When NaNb3O8 in Ibam is calculated with DFT (r2SCAN), the ΔH_f is -2.84 eV atom⁻¹.
When HfZrCoSi2 in C2/m is calculated with DFT (r2SCAN), the ΔH_f is -0.88 eV atom⁻¹.
We ran MACE-MPA-0+D3(BJ) (machine-learned potential) on CdGa2GeO6 in C2/c and found that its ΔH_f is -1.81 eV atom⁻¹.
When the Ta-Ni-Pt compound Ta8Ni3Pt in P422 is calculated with vdW-DF-cx, the ΔH_f is -0.29 eV atom⁻¹.
We ran optB86b-vdW on cesium barium thorium sulfide (Cs2BaThS4) in P2/m (remark: doubtful: it includes the strain energy of another functional's geometry) and found that its ΔH_f is -1.96 eV atom⁻¹.
When a 2D sheet of ZrPtSSe3 in Cm (1L) is calculated with rVV10, the ΔH_f is -0.72 eV atom⁻¹.
When the Ti-Mo-Ir compound Ti3MoIr2 in Cmmm is calculated with DFT (r2SCAN), the ΔH_f is -0.83 eV atom⁻¹.
When copper phosphide (Cu2P) in Fm-3m is calculated with BLYP (remark: doubtful: it includes the strain energy of another functional's geometry), the ΔH_f is 0.01 eV atom⁻¹.
We ran r²SCAN+rVV10 on Sr2NiO3Cl in P4/nmm (remark: doubtful: it includes the strain energy of another functional's geometry) and found that its ΔH_f is -2.42 eV atom⁻¹.
We ran DFT (r2SCAN) on the La-Al compound LaAl in Cmcm and found that its ΔH_f is -0.47 eV atom⁻¹.
We ran SevenNet-l3i5 (machine-learned potential) on Y3Au3Ag3In2Ga in Imm2 and found that its ΔH_f is -0.55 eV atom⁻¹.
We ran DFT (PBEsol) on silver aluminum fluoride (Ag2AlF5) in Immm and found that its ΔH_f is -2.23 eV atom⁻¹.
When ordered Hf0.5Zr0.5SnS4 in C2/m is calculated with DFT (r2SCAN), the ΔH_f is -1.09 eV atom⁻¹.
When SnGe3Te4 in Amm2 is calculated with rVV10 (remark: doubtful: it relaxed to a cell whose proportions differ from the given one's by over 8%), the ΔH_f is -0.08 eV atom⁻¹.
When La5TlSeS3 in Cm is calculated with DFT (r2SCAN), the ΔH_f is -2.00 eV atom⁻¹.
When ordered Cd0.2Hg0.4Zn0.4Te in I-4m2 is calculated with DFT (PBEsol), the ΔH_f is -0.28 eV atom⁻¹.
When ordered AlAs0.6Sb0.4 in Cm is calculated with PET-OMat-S+D3(BJ) (machine-learned potential), the ΔH_f is -0.25 eV atom⁻¹.
We ran MACE-MPA-0 (machine-learned potential) on ordered GaP0.5Sb0.5 in Pmc21 and found that its ΔH_f is -0.27 eV atom⁻¹.
We ran DFT (PBEsol) on ordered Ba4AgAs0.5P0.5 in C2/m and found that its ΔH_f is -0.42 eV atom⁻¹.
We ran r²SCAN+SOC on platinum zinc germanide (Pt2ZnGe2) in P-3m1 and found that its ΔH_f is -0.30 eV atom⁻¹.
When yttrium titanium gallium boride (Y2Ti2Ga2B) in C2/m is calculated with hybrid DFT (HSE06), the ΔH_f is -0.40 eV atom⁻¹.
We ran r²SCAN+SOC on Ta4Ir5 in I4/mmm (remark: doubtful: it includes the strain energy of another functional's geometry) and found that its ΔH_f is -0.64 eV atom⁻¹.
We ran DFT-LDA on Nb4B7C in P-6m2 (remark: doubtful: it includes the strain energy of another functional's geometry) and found that its ΔH_f is -0.52 eV atom⁻¹.
When ordered NiS0.5Se1.5 in C2/m is calculated with r²SCAN+D3(BJ), the ΔH_f is -0.36 eV atom⁻¹.